Calculated properties

With ωB97M-V//ωB97X-D3(BJ), we obtain for the gas-phase dissociation InCl2(OPh)⁻ → InCl(OPh)⁻ + Cl (remark: not checked against measurements) a dissociation energy at 0 K of 2.78 eV.